crystal & system & functional & remark & ΔE_B(Si 2p) referenced to the mean E_B inside the Si without the defect [eV] \\
\hline
SiO2 on Si(001) (model 2) & Si atom (bonded to 1 H at 1.58 Å, 1 O at 1.63 Å and 2 Si at 2.34 to 2.37 Å; bonded to the added H; 2.4 Å into the Si from the interface) at interstitial H (charge +1; 1.9 Å into the Si from the interface) in a stack & r2SCAN ΔSCF on HSE06 geometries & atoms' shifts narrowly missed their lab check; one small model of the interface; the frozen core made Si's shifts 12% too large in test molecules & 1.97 \\